{"formula": "orthorhombic AlLaPt", "sg": "Pnma", "case": "Pt-site Ir (IrPt), substituted fraction x = 1/8", "xc": "optB88-vdW", "electronic density of states near the Fermi level (within about 0.4 eV) [states/eV per atom]": 0.506}